formula  space group  theory  result
ordered Mg0.5Cd0.5Cl2  P2/m  r²SCAN+rVV10  magnetic moment 0.00 Bohr magnetons per atom
SiO2 with the STF topology at 340 K and 6 bar  -  PBE-D3(BJ)  ΔE vs. quartz 10.8 kJ/mol per T